Computed values

Q: What does MACE-MPA-0 (machine-learned potential) give for CuHg2InTe4 in Cm?
A: The average volume per atom is 34.1 Å³ per atom.

Task: estimate the DFT-PBEsol result for Y2Fe4SiGe3 in Amm2.
Answer: average volume per atom 15.2 Å³ per atom

Q: What does DFT-PBEsol give for Ge5Si3 in Pm (+1.2% biaxial strain in the (001) plane)?
A: The average volume per atom is 22.0 Å³ per atom.

Task: estimate the r²SCAN+SOC result for TaMoCuPt in Pmmm.
Answer: average volume per atom 14.9 Å³ per atom

Q: What does SevenNet-l3i5 (machine-learned potential) give for Ni3PtAs8 in R-3?
A: The average volume per atom is 16.8 Å³ per atom.

Q: What does PET-OMat-S (machine-learned potential) give for CdHgTl2Cl2 in P-4m2?
A: The average volume per atom is 32.4 Å³ per atom.

Q: What does PET-OMat-S (machine-learned potential) give for Ni4N in Pm-3m (-2.4% biaxial strain in the (001) plane)?
A: The average volume per atom is 10.0 Å³ per atom.

Q: What does PET-OMAD-S (machine-learned potential) give for CuAu-I ordered InGaAs2 in P-4m2?
A: The average volume per atom is 25.4 Å³ per atom.